Computed values

Li2MnAgP2 (space group P-4m2) / DFT-r2SCAN / density ρ 4.02 g/cm^3 / formation energy with respect to competing phases 73 meV atom⁻¹ / crystal binding energy relative to isolated atoms 3.18 eV per atom / DOS at the Fermi level 0.23 per eV per atom